We ran HSE06 on the C₂InSc₄Sn(112̄0) surface (No. 187) (t_film = 5.0 Å) and found that its theoretical Eg is 0.00 eV.

We ran HSE06 on Si substituting for Ga in InGaTe3 (P21/c) (1 in 8) and found that its theoretical maximum bandgap in the neighbourhood of the Fermi energy is 1.194 eV and its theoretical occupied-unoccupied gap is 0.000 eV.

When V_{Ba}⁰ (5-fold site) in Ba₂S (No. 129) (S-rich case, periodic cell with 24 atoms) is calculated with HSE06 (remark: doubtful: it includes the strain energy of another functional's geometry), the ΔEf is -0.43 eV.

We ran r²SCAN on V_{Al}⁰ (site 6 of 7) in Al₇As₄GaP₄ (No. 1) (32-site supercell) and found that its average displacement of first-nearest-neighbor atoms away from the defect site is -0.031 Å and its largest displacement magnitude among host-lattice atoms is 0.124 Å.

We ran r²SCAN on AlCuNiZn (No. 216) and found that its lattice parameter along the a axis is 5.791 Å, its density is 7.339 g/cm3, its avg. NN distance rNN is 2.508 Å and its minimum nearest-neighbour distance is 2.508 Å.

When the MoPtTi₃(010) surface (No. 63) (t_film = 7.9 Å) is calculated with PBEsol, the E_vac − EF is 3.88 eV.

When the (100) surface of RbNa2NiO2 (I4/mmm) (4.6 Å film) is calculated with HISS, the theoretical Eg is 1.81 eV.

When CoNi₄ (No. 87) is calculated with PBEsol+DMFT, the theoretical Eg is 0.00 eV.